rev-vdW-DF2//r²SCAN+rVV10 predicts that NH2 adsorbed on hydroxylated monoclinic HfO2(-111), with 2.3 terminal OH and 2.3 bridging OH per nm² (coverage 0.76 per nm², intact) (remark: not checked against measurements) has an adsorption energy (negative if bound) of -1.24 eV.
r2SCAN predicts that C on the O site of o-Hf0.5Zr0.5O2 sandwiched between TiN(111) electrodes having 5.6 more O per nm² (mixed Ti/Zr site (3 Ti, 1 Zr), 1.4 Å from the electrode's outermost plane at interface 2, 6.3×10¹³ cm⁻²) (remark: one site in one model) has a defect-induced gain in Bader electrons of the electrode of -0.52, a distance from the C atom to its nearest bonded neighbour, Ti of 2.09 angstrom and an atoms-in-molecules (AIM) net charge on the carbon atom of -1.91 e.
HSE06 on r²SCAN geometries gives an O atom (bonded to 1 In, 1 Ga and 1 Zn; 3.47 Å from the defect) at interstitial H (charge -1; as a hydroxyl; nearest metals Zn at 2.4 Å, Zn at 2.6 Å, In at 2.8 Å, In at 2.8 Å and In at 2.9 Å) in InGaZnO4 in the amorphous state (remark: such values missed their lab check; a learned potential made the glass; it may ionize in a larger cell; metals trap two of the electrons, and in HSE06 such forms are almost never as stable as charge +1) a ¹⁷O quadrupolar coupling constant C_Q of 5.41 MHz.
transition-state theory on rev-vdW-DF2//r²SCAN+rVV10 gives trimethylaluminium adsorbed on a full inhibitor layer of butanethiol (bound by BuSH → C4H9S* + ½ H2; 6.1 per nm²) on bare Cu(111) (1.48 nm² cell, gas at 10 Pa) (remark: not checked against measurements; with estimated vibrations) a log10(θ) at adsorption-desorption equilibrium for the intact molecule, 250 °C, reactions ignored of -9.6.
r²SCAN on r²SCAN+rVV10 geometries gives a Cl atom (bonded to Si of the surface) of the adsorbed product of the step HfCl4 → HfCl3* + Cl* on bare (0001) β-Si3N4 (at a coverage of 0.67/nm²) (remark: the surface is metastable, as it has a lower form; the product may have lower forms) a net Bader charge of the chlorine atom in the ground state of -0.77 e, a QTAIM charge of Cl in the presence of the core hole, including the hole's charge of 0.01 e and a ΔN_Bader of the adsorbate (core-hole state minus ground state, overestimates charge transfer) of 0.18.
ωB97M-V/SMD//B3LYP-D4 predicts that the intermediate in the aqueous oxidation of the Si-H bond of Si(SiH3)(OH)2-H (a cluster model of silicon) by H2O2 (3 further explicit waters, etchant at 1 mol/L, multistep oxidation; at this point: adduct) has a Si(central)–H(leaving) Wiberg index of 0.82, an IAO partial charge of the central Si of 1.25 e and an IAO charge on the leaving H of -0.25 e.
r²SCAN+rVV10 gives one Li atom on free-standing graphene with a Stone-Wales defect (remark: not checked against measurements) an energy barrier for passing through the monolayer from the landing site of 3.34 eV.
harmonic transition-state theory on optB88-vdW//rev-vdW-DF2 gives H loss from Ta(NH)Cl* to give TaNCl* and H* on the N-terminated (10-11) facet of epsilon-TaN (remark: the same calculation in rev-vdW-DF2 missed its lab check on barriers) a lg(k_fwd/s⁻¹) at 200 °C of 5.1, a lg(k_fwd/s⁻¹) at 300 °C of 6.5, a lg(k_fwd/s⁻¹) at 400 °C of 7.4 and a log10(k_rev/s⁻¹) at 300 °C, per site at unit coverages of 0.0.
ωB97M-V/SMD//B3LYP-D4 gives the Si(NHSiH3)2(OH)-NHSiH3 + NH3 reaction in water (Si–N bond breaking, silicon nitride cluster model) (with 3 extra explicit water molecules and 1 M etchant, via an associative route) (remark: this method missed its lab check; in ωB97M-V/SMD it lies below a neighboring minimum, so is no barrier from that side) a ΔG_TS2 relative to the free reactants (Si-N breaking, T = 25 °C) of 81.5 kJ mol⁻¹.
LDA gives Mg-substituted perovskite CaTiO3 (1 Mg on Ca sites per 8 formula units) (stress-free, space group Pm, pseudocubic axes a ≤ b ≤ c) (remark: not checked against measurements; the cell is polar, so this may be a frozen ferroelectric's response; includes local shifts around the defects) a formal-charge ionic polarization of 8.2 μC/cm2.
LC-ωPBE-D3(BJ)/SMD//B3LYP-D4 gives the cleavage of the Si–O bond of the borosilicate glass model cluster SiF3-OB(OH)3⁻ by aqueous HF (with 3 extra explicit water molecules and 1 M etchant, via an associative route) (remark: this method missed its lab check) a Gibbs free energy of the third intermediate (adduct) relative to the separated reactants at 25 °C of -20.0 kJ mol⁻¹, a ΔG(separated reactants → adduct Int4) at 25 °C of -16.7 kJ mol⁻¹, a relative free energy ΔG of the Si–O bond-breaking transition state TS5 at 25 °C (separated reactants taken as zero) of 5.6 kJ mol⁻¹ and a Gibbs free energy of the product complex relative to the separated reactants at 25 °C of -14.2 kJ mol⁻¹.
r²SCAN+rVV10 gives Lu-substituted polar orthorhombic ZrO2 with Lu on 12.5% of cation sites and 3.12% of the O sites vacant to compensate it (cell relaxed to zero stress, single Zr28Lu4O62 SQS, lowest-energy polarization inversion path found with no imposed uniformity, 32 f.u.) (remark: not checked against measurements) a ferroelectric switching barrier of 5.5 meV per formula unit.